Relaxed structures from a DFT study of an As vacancy near the interface of Al2O3 on As-terminated In0.5Ga0.5As(001)

They can include metastable forms and reference structures, such as a clean host or a free molecule. Learned potentials proposed many of the starting structures, and made any amorphous part.

A periodic cell (Al58As55Ga24H4In24O81, charge -1), relaxed in r2SCAN:
246
Lattice="11.849 0 0 0 11.7451 0 -0.5169 -0.4714 31.2563" pbc="T T T"
As 0.954 0.717 0.227
As 7.958 2.062 0.249
As 4.138 4.673 0.215
As 8.12 7.703 0.256
As 10.626 4.762 0.382
H 5.244 5.687 0.462
As 0.638 6.44 0.473
As 3.483 9.321 0.628
As 9.602 9.663 0.645
In 11.791 2.705 1.573
In 5.797 8.67 1.558
Ga 2.651 11.419 1.614
In 5.721 2.878 1.685
Ga 8.519 11.706 1.741
Ga 9 5.878 1.848
Ga 2.6 5.659 1.893
In 11.685 8.54 1.883
As 4.108 1.239 3.029
As 10.08 1.323 3.117
As 7.384 4.355 3.118
As 4.175 7.128 3.175
As 7.257 10.116 3.215
As 1.409 4.058 3.303
As 1.39 10.065 3.302
As 10.129 7.213 3.517
Ga 8.686 2.763 4.582
Ga 2.833 2.651 4.682
In 5.699 5.643 4.689
Ga 2.803 8.565 4.676
In 11.579 11.543 4.669
In 5.65 11.581 4.657
In 11.711 5.574 4.79
Ga 8.644 8.676 4.772
As 1.412 1.207 6.136
As 7.322 1.285 6.081
As 4.162 4.119 6.166
As 10.036 4.133 6.174
As 1.462 7.1 6.177
As 7.284 7.137 6.162
As 4.126 10.052 6.158
As 10.041 10.096 6.206
In 11.676 2.675 7.641
Ga 2.792 5.602 7.619
Ga 8.677 5.656 7.595
In 11.673 8.572 7.622
Ga 2.748 11.483 7.63
Ga 8.669 11.577 7.595
In 5.744 2.667 7.652
In 5.698 8.571 7.665
As 7.325 10.085 9.048
As 4.132 1.185 9.1
As 10.044 1.225 9.097
As 1.453 4.14 9.104
As 7.313 4.201 9.077
As 4.131 7.036 9.116
As 10.065 7.086 9.075
As 1.415 10.015 9.121
Ga 8.633 2.695 10.51
In 11.669 5.596 10.546
Ga 8.711 8.635 10.484
Ga 2.837 2.678 10.606
In 5.683 5.551 10.631
Ga 2.756 8.48 10.58
In 5.724 11.465 10.591
In 11.66 11.504 10.571
As 7.255 7.201 11.937
As 1.379 1.281 12.016
As 7.265 1.286 12.003
As 10.074 4.054 12.01
As 4.167 9.912 12.005
As 10.077 10.016 12.015
As 1.414 6.99 12.07
As 4.268 3.987 12.207
Ga 8.933 5.899 13.053
Ga 2.774 11.455 13.317
Ga 8.766 -0.118 13.406
In -0.201 8.499 13.515
Ga 5.825 2.533 13.604
Ga 2.777 5.482 13.566
In -0.197 2.646 13.666
In 5.725 8.542 13.673
As 4.171 1.107 14.752
As 1.401 10.112 14.8
As 9.92 6.991 14.923
As 7.4 10.225 14.859
As 4.151 6.865 15.035
As 9.913 1.316 15.073
As 1.365 4.127 15.181
In 7.504 3.082 15.68
Ga 2.884 8.71 16.232
Ga 8.726 8.732 16.298
Ga 2.728 2.315 16.372
In 6.12 5.559 16.493
In -0.223 11.462 16.516
In 5.677 11.488 16.458
In 11.481 5.64 16.604
As 0.743 7.895 17.449
As 6.593 7.973 17.527
H 8.501 0.674 17.612
As 4.426 3.465 17.731
As 2.012 0.422 17.752
As 7.233 1.466 17.833
As 4.615 9.516 17.823
As 10.61 9.381 17.855
As 9.928 4.493 18.361
H 1.038 7.639 18.915
Al 2.977 4.085 19.425
O 9.628 -0.177 19.703
Al 4.617 2.04 19.805
O 1.394 4.759 19.769
Al -0.188 3.842 19.896
O 6.919 5.989 19.865
Al 6.943 7.925 19.924
O 4.606 0.371 20.041
Al 1.582 1.076 20.046
O 0.045 2.036 19.968
Al 8.698 5.811 19.994
O 6.941 9.709 20.167
Al 7.483 1.867 20.413
O 8.78 7.595 20.431
Al 10.435 1.117 20.459
O 9.189 2.403 20.519
O 3.833 5.282 20.502
Al 8.355 10.747 20.493
O 2.825 2.535 20.559
O 6.002 2.875 20.623
Al 5.665 10.926 20.652
Al 5.493 5.838 20.881
O 7.159 0.229 21.015
Al 2.143 5.933 21.054
O 5.467 7.609 21.105
O 1.188 -0.092 21.272
O 2.637 7.602 21.448
O 8.774 5.037 21.631
O 0.406 6.436 21.645
O 11.186 3.861 21.67
Al 9.855 8.334 21.686
O -0.289 8.943 21.881
O 9.158 9.969 21.867
Al 9.335 3.393 22.011
Al 4.153 8.408 22.024
O 4.709 10.153 22.004
O 10.538 0.808 22.245
Al 2.718 3.134 22.419
Al 6.048 3.372 22.4
O 2.035 4.762 22.437
O 6.238 5.182 22.4
Al 0.671 10.457 22.386
O 7.704 2.563 22.461
Al 1.078 7.888 22.464
O 4.396 2.794 22.664
Al 0.25 5.018 22.652
Al 7.932 5.971 22.925
O 9.301 7.244 23.002
O 1.91 9.431 23.105
O 1.299 2.463 23.237
Al 9.752 10.981 23.193
Al 11.441 1.954 23.284
Al 4.777 11.069 23.59
O 10.015 2.998 23.68
O 4.128 7.786 23.728
O 5.868 0.805 23.77
O 11.423 10.832 23.817
O 8.458 0.132 23.964
Al 7.433 1.594 23.982
O 3.505 0.581 24.134
O 1.276 7.258 24.144
O 7.107 7.139 24.218
O 6.236 3.169 24.312
O -0.384 5.16 24.322
O 6.127 10.065 24.348
Al 4.59 2.053 24.399
O 8.336 4.927 24.386
O 9.054 9.541 24.517
Al 8.818 7.816 24.622
Al 2.599 8.593 24.596
O 3.222 3.358 24.764
Al 5.42 7.237 24.787
Al 9.961 4.32 24.883
O 3.768 10.028 24.862
Al 7.704 10.553 24.918
O 0.012 1.533 24.983
Al 6.716 4.661 25.105
Al 1.605 2.512 25.174
O 5.166 5.527 25.273
Al -0.087 -0.157 25.374
Al 0.883 5.973 25.39
Al 3.017 -0.227 25.68
O 7.911 1.697 25.81
Al 3.659 4.671 25.853
O 1.356 10.806 25.942
O 2.566 5.985 26.004
O 9.577 7.062 25.961
Al 5.323 9.91 25.974
O 1.005 3.847 26.209
O 2.434 1.364 26.314
O 4.948 2.028 26.262
O 5.343 8.149 26.321
O 9.876 3.507 26.444
O 2.249 8.506 26.35
O 10.364 0.12 26.466
Al 9.533 1.721 26.589
O 7.116 10.333 26.568
Al 6.567 2.364 26.752
O 6.842 4.129 26.757
O 0.332 6.709 26.94
O 4.418 11.166 26.884
Al 10.635 7.59 27.221
O 11.166 9.291 27.271
Al 1.151 9.621 27.348
Al 3.524 2.09 27.525
O 3.526 3.911 27.507
Al 2.189 7.051 27.498
Al 1.147 3.729 27.967
Al 10.643 10.877 27.962
Al 5.244 7.676 28.057
Al 7.691 10.085 28.23
Al 9.72 3.755 28.298
Al 6.784 4.878 28.348
O 3.87 6.596 28.307
O 9.395 1.983 28.368
O 6.911 2.079 28.432
O 6.616 6.614 28.407
O 8.36 8.527 28.405
O 0.478 11.18 28.38
O 1.845 2.192 28.629
Al 4.762 11.27 28.642
O -0.468 4.171 28.655
O 1.72 5.353 28.726
O 1.781 8.501 28.679
O 9.064 11.167 28.688
O 8.494 4.96 28.753
O 10.35 6.827 28.823
O 4.728 9.216 28.791
O 4.46 1.389 28.905
Al 3.645 4.949 29.012
O 6.559 11.236 28.999
Al 8.448 6.905 29.07
Al 8.017 0.857 29.191
O 5.458 4.154 29.248
O 2.991 11.085 29.203
Al 1.566 0.512 29.345
Al -0.053 5.807 29.29
Al 3.082 9.32 29.59
Al 5.679 2.401 29.702
H 9.502 9.406 30.471

A periodic cell (Al58As55Ga24H4In24O81, charge -2, net moment 1 μB), relaxed in r2SCAN:
246
Lattice="11.849 0 0 0 11.7451 0 -0.5169 -0.4714 31.2563" pbc="T T T"
As 0.939 0.721 0.228
As 7.959 2.069 0.248
As 4.137 4.689 0.219
As 8.118 7.713 0.256
As 10.63 4.781 0.389
H 5.243 5.704 0.458
As 0.642 6.46 0.479
As 3.481 9.334 0.635
As 9.603 9.672 0.638
In 11.796 2.721 1.573
In 5.798 8.685 1.558
Ga 2.649 11.438 1.608
Ga 8.526 -0.025 1.734
In 5.722 2.9 1.676
Ga 9 5.894 1.848
Ga 2.603 5.679 1.895
In 11.686 8.561 1.883
As 4.112 1.26 3.009
As 10.085 1.338 3.108
As 7.385 4.377 3.103
As 4.181 7.146 3.171
As 7.263 10.136 3.205
As 1.416 4.074 3.298
As 1.392 10.085 3.294
As 10.131 7.233 3.51
Ga 8.685 2.782 4.565
In 5.659 11.614 4.642
Ga 2.849 2.671 4.671
In 5.714 5.671 4.684
Ga 2.807 8.588 4.664
In 11.586 11.564 4.667
In 11.715 5.593 4.783
Ga 8.651 8.698 4.767
As 1.429 1.229 6.118
As 7.33 1.313 6.065
As 4.188 4.134 6.146
As 10.024 4.157 6.146
As 4.133 10.085 6.128
As 1.467 7.126 6.155
As 7.288 7.17 6.158
As 10.047 10.116 6.196
In 11.67 2.697 7.597
Ga 2.813 5.628 7.579
Ga 8.675 5.674 7.593
In 5.713 8.635 7.65
In 11.674 8.586 7.616
Ga 2.765 11.506 7.618
Ga 8.676 11.6 7.586
In 5.77 2.701 7.653
As 1.433 4.186 9.021
As 4.157 1.209 9.083
As 10.066 1.244 9.066
As 7.331 4.221 9.091
As 4.141 7.087 9.059
As 10.06 7.106 9.055
As 1.422 10.044 9.093
As 7.342 10.126 9.053
Ga 2.766 2.698 10.498
Ga 8.729 2.747 10.518
In 11.672 5.617 10.519
Ga 2.777 8.52 10.545
Ga 8.699 8.624 10.499
In 5.713 5.66 10.6
In 5.766 11.527 10.614
In 11.664 11.518 10.563
As 1.395 1.298 11.981
As 7.415 1.292 12.019
As 4.104 4.131 12.02
As 10.158 4.094 11.985
As 1.39 7.062 12.009
As 7.338 7.17 11.971
As 4.204 9.937 11.979
As 10.09 10.013 11.99
Ga 8.733 5.603 13.296
Ga 2.776 11.457 13.272
Ga 8.871 -0.147 13.474
In 5.675 2.613 13.513
Ga 2.66 5.523 13.509
In -0.194 8.527 13.518
In 5.767 8.535 13.623
In 11.605 2.584 13.655
Ga 7.156 4.484 14.749
As 4.097 1.057 14.818
As 1.415 10.148 14.782
As 4.035 6.954 14.937
As 9.977 7.003 14.856
As 7.419 10.199 14.863
As 1.305 4.133 15.142
As 9.942 1.271 15.151
Ga 2.853 8.763 16.222
Ga 8.784 8.677 16.255
Ga 2.628 2.325 16.353
In 5.723 -0.241 16.454
In -0.195 11.468 16.496
In 5.623 5.595 16.618
In 11.445 5.664 16.606
As 0.752 7.902 17.45
As 6.586 7.917 17.515
As 4.278 3.516 17.726
As 2.02 0.454 17.802
As 7.326 1.482 17.794
As 4.631 9.5 17.799
As 10.63 9.387 17.851
H 7.979 0.174 18.216
As 9.946 4.486 18.392
H 1.088 7.674 18.911
Al 5.323 1.855 19.219
Al 3.002 3.871 19.647
O 9.66 -0.241 19.785
O 1.436 4.719 19.806
Al -0.153 3.814 19.915
O 6.918 5.976 19.893
Al 6.926 7.906 19.929
O 4.694 0.426 19.95
O 0.016 2.004 19.959
Al 8.702 5.798 20.002
Al 1.587 1.095 20.123
O 6.928 9.695 20.162
Al 10.467 1.068 20.503
O 8.766 7.585 20.451
Al 8.351 10.704 20.53
Al 7.553 1.84 20.646
O 9.235 2.368 20.572
O 6.088 2.869 20.589
O 3.858 5.19 20.593
Al 5.656 10.937 20.642
O 2.57 2.509 20.757
Al 5.495 5.812 20.913
O 7.176 0.178 21.11
Al 2.158 5.879 21.075
O 5.456 7.589 21.119
O 1.129 -0.117 21.293
O 2.638 7.566 21.448
O 8.783 5.023 21.646
O 11.207 3.834 21.702
O 0.407 6.406 21.66
Al 9.848 8.306 21.706
O -0.299 8.912 21.896
O 9.138 9.928 21.918
Al 9.382 3.401 22.027
Al 4.139 8.401 22.021
O 4.687 10.162 21.993
O 10.529 0.785 22.307
Al 6.014 3.347 22.37
O 6.25 5.157 22.427
Al 0.648 10.426 22.404
O 7.704 2.531 22.47
Al 2.679 3.093 22.482
O 2.034 4.753 22.511
Al 1.08 7.861 22.456
O 4.383 2.802 22.705
Al 0.259 5 22.68
Al 7.93 5.951 22.934
O 9.296 7.221 23.025
O 1.914 9.412 23.094
Al 9.742 10.963 23.219
Al 11.413 1.937 23.35
O 1.26 2.457 23.35
Al 4.766 11.063 23.591
O 10 3.001 23.712
O 4.118 7.783 23.732
O 5.861 0.788 23.795
O 11.41 10.788 23.85
O 8.447 0.113 23.993
Al 7.423 1.582 24.01
O 3.495 0.572 24.149
O 7.095 7.122 24.233
O 1.264 7.265 24.155
O 6.25 3.144 24.325
O -0.391 5.16 24.348
Al 4.584 2.046 24.411
O 8.329 4.922 24.403
O 6.111 10.045 24.352
Al 8.804 7.792 24.642
Al 2.589 8.587 24.597
O 9.038 9.516 24.559
O 3.206 3.329 24.81
Al 5.406 7.225 24.789
Al 9.95 4.33 24.911
O 3.753 10.019 24.868
Al 7.686 10.532 24.932
O -0.057 1.511 25.06
Al 6.701 4.653 25.096
Al 1.576 2.494 25.225
O 5.146 5.513 25.274
Al -0.115 -0.194 25.404
Al 0.869 5.992 25.395
Al 3.006 -0.238 25.69
O 7.922 1.691 25.828
Al 3.644 4.659 25.864
O 2.546 5.968 26.017
O 9.57 7.032 25.977
Al 5.305 9.896 25.978
O 1.345 10.789 25.954
O 2.42 1.34 26.346
O 4.948 2.012 26.278
O 0.983 3.819 26.255
O 5.327 8.135 26.325
O 2.243 8.492 26.359
O 10.331 0.071 26.493
O 9.867 3.507 26.466
Al 9.555 1.708 26.59
O 7.091 10.322 26.581
Al 6.57 2.363 26.751
O 6.829 4.13 26.757
O 4.405 11.151 26.893
O 0.322 6.705 26.957
Al 10.622 7.577 27.235
O 11.16 9.273 27.292
Al 1.145 9.606 27.359
Al 3.524 2.083 27.533
O 3.526 3.904 27.523
Al 2.181 7.039 27.509
Al 1.134 3.716 28.001
Al 10.631 10.854 27.991
Al 5.236 7.667 28.06
Al 7.678 10.078 28.24
Al 9.712 3.744 28.31
Al 6.777 4.871 28.349
O 3.863 6.586 28.314
O 9.404 1.966 28.376
O 6.915 2.077 28.432
O 6.608 6.607 28.414
O 8.354 8.518 28.402
O 0.469 11.166 28.392
Al 4.756 11.267 28.647
O 1.843 2.186 28.655
O 11.369 4.164 28.685
O 1.712 5.346 28.742
O 1.779 8.491 28.69
O 9.053 11.149 28.719
O 8.484 4.95 28.763
O 10.338 6.818 28.838
O 4.724 9.206 28.799
O 4.46 1.383 28.915
Al 3.64 4.942 29.021
O 6.55 11.232 29.009
Al 8.438 6.899 29.078
Al 8.019 0.853 29.193
O 2.986 11.079 29.209
O 5.457 4.147 29.257
Al -0.063 5.803 29.304
Al 1.559 0.503 29.352
Al 3.08 9.314 29.597
Al 5.684 2.395 29.702
H 9.508 9.404 30.464

A periodic cell (Al58As55Ga24H4In24O81, charge +1), relaxed in r2SCAN:
246
Lattice="11.849 0 0 0 11.7451 0 -0.5169 -0.4714 31.2563" pbc="T T T"
As 0.911 0.713 0.219
As 4.122 4.693 0.21
As 7.943 2.062 0.257
As 8.104 7.725 0.257
As 10.623 4.811 0.404
H 5.23 5.713 0.424
As 0.647 6.475 0.501
As 3.45 9.329 0.635
As 9.585 9.684 0.642
In 5.779 8.7 1.541
In 11.783 2.731 1.552
Ga 2.628 11.443 1.597
Ga 8.505 -0.013 1.74
In 5.7 2.914 1.679
Ga 2.603 5.689 1.9
Ga 8.986 5.921 1.858
In 11.672 8.585 1.88
As 4.081 1.277 3.011
As 10.067 1.364 3.104
As 7.365 4.396 3.104
As 4.168 7.169 3.171
As 7.234 10.151 3.201
As 1.396 4.085 3.29
As 1.376 10.107 3.298
As 10.115 7.265 3.517
Ga 8.668 2.812 4.552
In 5.63 11.63 4.626
Ga 2.818 2.692 4.665
In 5.695 5.696 4.678
Ga 2.791 8.61 4.656
In 11.566 11.593 4.651
In 11.703 5.617 4.759
Ga 8.629 8.738 4.754
As 1.391 1.26 6.125
As 7.302 1.337 6.052
As 4.143 4.177 6.144
As 10.002 4.202 6.14
As 4.104 10.114 6.134
As 1.44 7.156 6.151
As 7.262 7.213 6.151
As 10.019 10.161 6.195
Ga 8.648 -0.095 7.569
In 5.728 2.726 7.605
In 11.626 2.734 7.582
Ga 2.779 5.671 7.574
Ga 8.666 5.742 7.559
In 11.655 8.634 7.584
In 5.684 8.663 7.641
Ga 2.728 11.538 7.6
As 1.385 4.225 9.027
As 7.3 4.269 9.026
As 4.114 1.255 9.064
As 10.012 1.3 9.082
As 4.105 7.125 9.075
As 10.034 7.181 9.058
As 1.386 10.085 9.094
As 7.306 10.181 9.051
Ga 2.724 2.734 10.467
Ga 8.64 2.82 10.466
In 5.697 5.661 10.537
In 11.637 5.683 10.496
Ga 2.742 8.573 10.533
Ga 8.693 8.727 10.48
In 11.627 11.568 10.534
In 5.713 11.573 10.58
As 7.257 7.252 11.917
As 1.358 1.343 11.969
As 7.293 1.432 12.045
As 4.108 4.147 12.016
As 10.079 4.133 11.991
As 1.369 7.101 12.009
As 4.161 10 11.976
As 10.031 10.142 12.026
Ga 5.382 2.425 13.132
Ga 8.926 5.952 13.051
Ga 2.755 11.529 13.271
Ga 8.75 -0.022 13.498
Ga 2.674 5.591 13.502
In -0.212 8.618 13.469
In -0.196 2.706 13.617
In 5.739 8.623 13.602
As 4.137 1.199 14.765
As 1.413 10.188 14.788
As 4.107 6.97 14.906
As 9.941 7.084 14.884
As 7.388 10.261 14.869
As 9.987 1.395 15.123
As 1.342 4.215 15.123
Ga 2.882 8.765 16.205
In 8.174 3.434 16.308
Ga 8.747 8.774 16.287
In 5.646 -0.229 16.422
Ga 2.753 2.529 16.378
In -0.156 -0.21 16.531
In 11.516 5.748 16.54
In 5.694 5.573 16.57
As 0.755 7.966 17.449
As 6.613 7.926 17.495
H 8.484 0.509 17.632
As 2.084 0.561 17.7
As 4.546 3.467 17.723
As 7.253 1.378 17.799
As 4.652 9.508 17.799
As 10.627 9.456 17.858
As 9.979 4.563 18.323
H 1.063 7.69 18.906
Al 3.025 3.971 19.426
O 9.628 -0.215 19.717
O 1.425 4.689 19.75
O 6.899 5.928 19.838
O 0.004 1.994 19.931
Al -0.154 3.785 19.88
Al 6.927 7.875 19.914
Al 1.573 1.075 20.018
Al 8.662 5.764 20.007
Al 7.459 1.76 20.219
O 6.945 9.659 20.152
O 4.563 0.349 20.307
O 8.769 7.541 20.42
Al 10.41 1.088 20.482
O 9.129 2.359 20.528
O 2.767 2.477 20.517
O 3.84 5.181 20.541
Al 8.361 10.694 20.497
O 6.076 2.801 20.719
Al 5.684 10.863 20.696
Al 4.482 1.957 20.772
Al 5.487 5.778 20.879
O 7.175 0.185 21.014
Al 2.146 5.859 21.037
O 5.461 7.55 21.081
O 1.153 -0.102 21.229
O 2.648 7.537 21.402
O 11.168 3.867 21.614
O 8.757 4.993 21.627
O 0.398 6.408 21.597
Al 9.858 8.277 21.677
O -0.288 8.918 21.827
O 9.146 9.905 21.872
Al 9.335 3.348 22.026
Al 4.149 8.344 22.016
O 4.762 10.057 22.039
O 10.517 0.781 22.267
Al 0.675 10.433 22.342
O 6.237 5.154 22.409
Al 1.093 7.878 22.379
O 4.375 2.68 22.494
Al 6.161 3.353 22.465
O 2.002 4.797 22.51
O 7.787 2.588 22.649
Al 0.193 5.018 22.639
Al 2.729 3.266 22.866
Al 7.927 5.927 22.939
O 9.305 7.187 22.999
O 1.956 9.425 23.016
Al 9.753 10.898 23.2
Al 11.416 1.886 23.34
O 1.253 2.452 23.344
Al 4.803 10.997 23.601
O 5.895 0.773 23.736
O 10.094 3.027 23.69
O 4.112 7.736 23.719
O 11.429 10.756 23.794
O 8.489 0.052 24.011
Al 7.481 1.502 24.011
O 3.543 0.532 24.138
O 1.237 7.331 24.085
O 7.1 7.102 24.219
O 6.096 3.174 24.312
O -0.394 5.191 24.328
O 8.305 4.879 24.403
O 6.153 10.043 24.386
Al 4.647 1.948 24.461
O 9.078 9.465 24.529
Al 8.823 7.746 24.629
Al 2.591 8.592 24.56
O 3.241 3.32 24.66
Al 5.408 7.208 24.786
Al 9.957 4.325 24.916
O 3.781 9.982 24.857
O -0.048 1.408 25.02
Al 7.741 10.474 24.971
Al 6.678 4.631 25.124
Al 1.507 2.383 25.252
O 5.127 5.505 25.283
Al 0.818 6.124 25.322
Al -0.134 -0.287 25.39
Al 3.026 -0.293 25.686
O 7.901 1.678 25.809
Al 3.619 4.641 25.841
O 2.47 5.905 25.944
O 1.357 10.742 25.925
O 9.581 6.975 25.959
Al 5.342 9.864 26.004
O 2.461 1.302 26.306
O 4.952 1.965 26.278
O 0.973 3.675 26.274
O 5.344 8.106 26.322
O 2.246 8.442 26.32
O 10.317 0.034 26.481
O 9.861 3.47 26.457
Al 9.54 1.673 26.595
O 7.133 10.271 26.606
Al 6.566 2.324 26.784
O 6.814 4.088 26.768
O 0.302 6.72 26.916
O 4.423 11.114 26.894
Al 10.587 7.557 27.253
O 11.152 9.253 27.268
Al 1.144 9.557 27.339
O 3.528 3.86 27.468
Al 2.153 6.987 27.481
Al 3.509 2.039 27.555
Al 1.103 3.654 28.006
Al 10.637 10.828 27.994
Al 5.217 7.622 28.052
O 3.844 6.526 28.248
Al 9.697 3.707 28.309
Al 7.707 10.017 28.27
O 9.389 1.928 28.37
O 6.911 2.023 28.449
Al 6.76 4.845 28.361
O 6.597 6.581 28.427
O 8.419 8.46 28.372
O 0.481 11.133 28.369
O 1.865 2.134 28.642
O 11.354 4.104 28.706
O 1.689 5.296 28.712
O 1.779 8.447 28.661
O 9.066 11.111 28.738
Al 4.762 11.217 28.66
O 8.469 4.912 28.767
O 10.347 6.758 28.843
O 4.712 9.156 28.795
O 4.465 1.337 28.914
Al 3.624 4.895 28.989
O 6.559 11.169 29.024
Al 8.445 6.853 29.095
Al 8.015 0.803 29.216
O 5.432 4.1 29.24
O 2.987 11.038 29.202
Al -0.078 5.739 29.347
Al 1.561 0.455 29.357
Al 3.064 9.273 29.588
Al 5.676 2.355 29.717
H 9.496 9.416 30.471

A periodic cell (Al58As55Ga24H4In24O81, charge -1), relaxed in r2SCAN:
246
Lattice="11.849 0 0 0 11.7451 0 -0.5169 -0.4714 31.2563" pbc="T T T"
As 0.936 0.692 0.216
As 7.948 2.036 0.248
As 4.122 4.651 0.189
As 8.114 7.693 0.254
As 10.624 4.749 0.388
H 5.231 5.664 0.423
As 0.642 6.427 0.498
As 3.461 9.294 0.618
As 9.6 9.648 0.647
In 11.785 2.686 1.576
In 5.776 8.657 1.565
Ga 2.635 11.397 1.61
In 5.706 2.865 1.691
Ga 8.513 11.687 1.75
Ga 2.604 5.636 1.9
Ga 8.99 5.861 1.85
In 11.674 8.531 1.903
As 4.094 1.22 3.021
As 10.074 1.306 3.117
As 7.377 4.338 3.114
As 4.168 7.112 3.177
As 7.246 10.101 3.213
As 1.404 4.04 3.303
As 1.383 10.056 3.309
As 10.119 7.194 3.52
Ga 8.679 2.741 4.592
Ga 2.83 2.638 4.687
In 5.698 5.634 4.692
Ga 2.795 8.553 4.685
In 11.57 11.534 4.683
In 5.644 11.577 4.662
In 11.707 5.558 4.801
Ga 8.634 8.659 4.779
As 1.401 1.206 6.137
As 7.319 1.265 6.094
As 4.164 4.109 6.161
As 10.019 4.123 6.174
As 1.453 7.094 6.184
As 7.271 7.13 6.166
As 4.12 10.047 6.156
As 10.028 10.085 6.21
In 11.665 2.675 7.649
Ga 2.796 5.597 7.62
Ga 8.653 5.638 7.607
In 11.651 8.56 7.635
Ga 2.743 11.486 7.626
Ga 8.653 11.539 7.632
In 5.759 2.681 7.658
In 5.699 8.58 7.676
As 4.132 1.199 9.08
As 10.024 1.228 9.097
As 1.433 4.163 9.092
As 7.304 4.202 9.113
As 4.144 7.033 9.115
As 10.029 7.079 9.073
As 1.407 10.019 9.108
As 7.331 10.033 9.109
In 11.619 5.598 10.541
Ga 2.826 2.706 10.566
Ga 8.663 2.711 10.556
Ga 2.764 8.492 10.554
Ga 8.667 8.514 10.596
In 5.726 11.489 10.572
In 11.64 11.502 10.555
In 5.707 5.605 10.683
As 1.401 1.279 11.961
As 7.229 1.318 12.017
As 10.056 4.124 12.019
As 1.37 7.038 12.013
As 4.173 9.931 11.986
As 10.062 10.004 11.995
As 7.346 7.019 12.147
As 4.215 4.035 12.19
Ga 2.792 11.492 13.286
Ga 8.746 -0.139 13.359
In -0.194 2.676 13.53
Ga 2.662 5.514 13.508
In -0.183 8.553 13.511
Ga 5.739 2.6 13.616
In 5.789 8.571 13.601
Ga 8.667 5.435 13.654
As 4.143 1.148 14.738
As 1.362 10.241 14.784
As 9.954 1.31 14.946
As 3.909 7.147 14.885
As 9.998 7.058 14.887
As 7.404 10.238 14.883
As 1.288 4.182 15.132
In 7.827 3.246 15.181
Ga 8.829 8.753 16.247
Ga 2.729 2.473 16.294
Ga 2.792 8.935 16.302
In 5.739 -0.113 16.431
In -0.218 -0.173 16.517
In 11.479 5.751 16.607
In 5.075 5.927 16.837
H 8.574 0.909 17.442
As 0.734 8.003 17.521
As 6.556 7.995 17.534
As 7.316 1.745 17.569
As 2.034 0.585 17.731
As 4.478 3.535 17.678
As 10.608 9.493 17.895
As 4.671 9.666 17.867
As 9.959 4.533 18.352
H 1.06 7.785 18.987
Al 3.016 3.998 19.446
O 9.585 -0.133 19.671
O 1.434 4.727 19.78
Al -0.176 3.857 19.887
O 6.932 5.95 19.866
Al 6.941 7.886 19.928
Al 1.561 1.119 20.044
Al 7.446 1.854 20.028
O 0.001 2.049 19.958
Al 8.714 5.789 20.003
O 6.947 9.664 20.176
O 4.461 0.394 20.304
Al 10.379 1.157 20.441
O 8.773 7.577 20.431
Al 8.322 10.758 20.445
O 9.095 2.41 20.52
Al 5.6 10.867 20.534
O 2.762 2.549 20.624
O 3.854 5.209 20.551
O 6.078 2.851 20.693
O 7.091 0.262 20.784
Al 4.496 1.993 20.787
Al 5.511 5.79 20.885
Al 2.152 5.893 21.047
O 5.469 7.558 21.098
O 1.153 -0.055 21.261
O 2.643 7.574 21.401
O 8.777 5.026 21.647
O 0.401 6.432 21.611
O 11.183 3.863 21.658
Al 9.836 8.343 21.672
O -0.299 8.953 21.828
O 9.138 9.991 21.836
Al 9.326 3.372 22.027
Al 4.157 8.371 21.997
O 4.747 10.088 21.984
O 10.495 0.836 22.238
Al 0.67 10.462 22.341
O 6.251 5.173 22.425
Al 1.082 7.908 22.377
O 4.418 2.698 22.507
Al 6.189 3.373 22.451
O 2.018 4.832 22.523
Al 0.206 5.04 22.648
O 7.797 2.617 22.667
Al 2.733 3.265 22.763
Al 7.941 5.96 22.936
O 9.302 7.238 22.997
O 1.942 9.453 23.019
Al 9.759 11.003 23.139
Al 11.424 1.945 23.295
O 1.267 2.478 23.308
Al 4.811 11.023 23.548
O 5.903 0.792 23.728
O 10.083 3.045 23.706
O 4.111 7.764 23.706
O 11.413 10.803 23.772
O 8.484 0.09 23.996
Al 7.476 1.542 24.021
O 3.546 0.556 24.106
O 1.236 7.36 24.084
O 7.102 7.126 24.222
O 6.115 3.188 24.318
O -0.392 5.215 24.334
O 6.151 10.059 24.347
Al 4.648 1.978 24.432
O 8.314 4.917 24.412
Al 2.593 8.619 24.545
O 9.079 9.492 24.523
O 3.24 3.336 24.626
Al 8.827 7.779 24.629
Al 5.405 7.228 24.769
O 3.784 10.01 24.828
Al 9.959 4.346 24.916
Al 7.74 10.495 24.93
O -0.028 1.445 24.977
Al 6.68 4.66 25.111
Al 1.531 2.416 25.207
O 5.123 5.525 25.267
Al 0.822 6.149 25.316
Al -0.126 -0.241 25.361
Al 3.03 -0.267 25.653
O 7.903 1.697 25.818
Al 3.611 4.654 25.809
O 2.477 5.931 25.934
O 1.357 10.766 25.899
O 9.589 7.007 25.958
Al 5.34 9.889 25.967
O 2.465 1.325 26.279
O 4.953 1.984 26.261
O 0.99 3.695 26.251
O 5.339 8.132 26.303
O 2.258 8.472 26.308
O 10.341 0.079 26.471
O 9.864 3.496 26.462
Al 9.541 1.704 26.592
O 7.131 10.289 26.572
Al 6.561 2.352 26.778
O 6.812 4.116 26.757
O 0.311 6.749 26.911
O 4.42 11.13 26.871
Al 10.594 7.583 27.252
O 11.16 9.279 27.263
Al 1.153 9.586 27.322
O 3.53 3.879 27.447
Al 3.513 2.056 27.53
Al 2.162 7.015 27.468
Al 1.116 3.671 27.983
Al 5.22 7.645 28.033
Al 10.651 10.859 27.976
O 3.849 6.549 28.238
Al 7.715 10.037 28.233
Al 9.703 3.725 28.32
Al 6.764 4.87 28.349
O 9.393 1.948 28.369
O 6.912 2.052 28.445
O 6.601 6.606 28.408
O 8.425 8.478 28.359
O 0.497 11.159 28.352
O 1.871 2.149 28.624
O 1.787 8.474 28.647
Al 4.767 11.233 28.635
O 11.368 4.123 28.686
O 1.699 5.314 28.697
O 9.071 11.13 28.708
O 8.473 4.936 28.757
O 10.359 6.776 28.839
O 4.719 9.178 28.779
O 4.47 1.355 28.892
Al 3.63 4.911 28.973
O 6.565 11.187 28.988
Al 8.451 6.874 29.093
Al 8.013 0.818 29.203
O 5.435 4.125 29.224
O 2.999 11.055 29.197
Al -0.064 5.752 29.34
Al 1.574 0.472 29.353
Al 3.075 9.289 29.583
Al 5.671 2.377 29.715
H 9.518 9.387 30.477
